Simulation summary

r²SCAN run on hexagonal IrMg3Rh2Sn3 (space group P-62m) finished: principal component of the electric field gradient at the iridium site = 24.8 ×10²¹ V/m², asymmetry parameter η of the Ir EFG tensor = 0.00, Ir quadrupolar coupling constant CQ (absolute value) = 489 MHz, max. NQR freq. (Ir) = 245 MHz